First-principles data

Within mBJ, GaBi₂ScO₆ [R3̄] is found to have a CBM effective mass of 0.57 m₀. AlAgK₂Cl₆ [Fm3̄m] ((001)-plane biaxial strain: +1.6%) was studied in PBE, where its CBM effective mass equals 0.32 m₀. Al₃Y₂Sc₃N₈ [Cm] (in the unit cell of Sc₃In₂Al₃N₈) was studied in r²SCAN, where its CBM effective mass equals 0.50 m₀. Within r2SCAN+D3(BJ), beta-tetraphosphorus pentasulfide (applied [100]–[010] shear of +3.6%) (remark: doubtful) is found to have a CBM effective mass of 0.85 m₀. Within PBE+D3, Al₂TeSe [R3m] is found to have a CBM effective mass of 0.40 m₀. TaScSr₂O₆ [Amm2] was studied in r²SCAN (remark: doubtful), where its CBM effective mass equals 0.48 m₀. SiCN₂H₅BrCl₂ [Pmm2] was studied in LDA, where its CBM effective mass equals 0.28 m₀. Within rVV10, MnVP₂S₆ [C2] is found to have a CBM effective mass of 1.52 m₀. SiCO₄ [P6₃mc] was studied in PBE, where its CBM effective mass equals 0.63 m₀. Within PBE+D3(BJ), Sn₂SSe₃ [P3̄m1] (+2% uniaxial strain parallel to [11̄00]) is found to have a CBM effective mass of 0.29 m₀. BST50 [Cm] (applied [100]–[010] shear of +3%) was studied in optB86b-vdW, where its CBM effective mass equals 0.65 m₀. Within PBE, Zn₃Cd₂S₅ [R3m] ((0001)-plane biaxial strain: +2.4%) is found to have a CBM effective mass of 0.14 m₀. Within PBE+D3(BJ), ZnSn₂CdO₄ [P4mm] (at p = 1.5 GPa) (remark: doubtful: the gap is so narrow that the bands may be inverted) is found to have a CBM effective mass of 0.50 m₀. Within mBJ, ZnMg₂O₃ [P3m1] ((0001)-plane biaxial strain: -0.8%) is found to have a CBM effective mass of 0.45 m₀. Within r2SCAN+rVV10, HfAl₂PbO₆ [P4/mmm] is found to have a CBM effective mass of 0.55 m₀. zinc metastannate [R32] was studied in PBE, where its CBM effective mass equals 0.17 m₀. InScO3 [C2/m] was studied in PBE, where its CBM effective mass equals 0.41 m₀. Ti₂SnPb₃O₉ [Cm] (+1% uniaxial strain parallel to [010]) was studied in LDA (remark: doubtful: the cell may not be fully relaxed), where its CBM effective mass equals 1.22 m₀. Within SCAN, Ga₂InN₃ [P3m1] (+2.4% uniaxial strain parallel to [11̄00]) is found to have a CBM effective mass of 0.09 m₀. rubidium cadmium trifluoride [Pm3̄m] (-2.25% biaxial strain parallel to (110), zero out-of-plane strain) was studied in RPBE, where its CBM effective mass equals 0.44 m₀. Zn₃CdS₄ [Cm] (at p = 12 GPa) was studied in PBE+D3(BJ), where its CBM effective mass equals 0.18 m₀. Within LDA, SnMg₂SiO₆ [R3] (+3% axial strain along [0001] at fixed cross-section) is found to have a CBM effective mass of 0.36 m₀. Within PBE, AlGaInN₃ [Cm] is found to have a CBM effective mass of 0.13 m₀. Within revTPSS, ZrHfSr₂O₆ [I4/m] is found to have a CBM effective mass of 0.66 m₀. Within LDA, Cs₆OBr₄ [R3̄c] is found to have a CBM effective mass of 0.32 m₀. Within PBE, Sn₃ZrS₇Te [R3m] (remark: doubtful: the gap is so narrow that the bands may be inverted) is found to have a CBM effective mass of 0.59 m₀. MoWSSe₃ [P3m1] (-1% uniaxial strain parallel to [112̄0]) was studied in LDA (remark: doubtful), where its CBM effective mass equals 0.52 m₀. Within LDA (VWN), α-LiAlO2 [R-3m] is found to have a CBM effective mass of 0.51 m₀. K4ZnAsP [R3m] (+1.5% uniaxial strain along [11-20]) was studied in PBE, where its CBM effective mass equals 0.26 m₀. Within r²SCAN, In₂Sc₃N₅ [I4/mmm] (+0.75% uniaxial strain parallel to [001]) is found to have a CBM effective mass of 0.35 m₀. SnSi₄C₅ [I4̄m2] ((100)-plane biaxial strain: -3%) was studied in PBEsol, where its CBM effective mass equals 0.37 m₀. Within revPBE, AlGaInP₃ [Imm2] (+3% biaxial strain parallel to (001), zero out-of-plane strain) is found to have a CBM effective mass of 0.09 m₀.